{"formula": "Ir2SnGeSe8", "sg": "P-1", "xc": "HSE06+D3(BJ)", "remark": "doubtful: the cell and its end members may not have kept one structure", "mixing energy relative to IrSnSe₄ and IrGeSe₄ in the C2/m structure [meV/atom]": 6.014}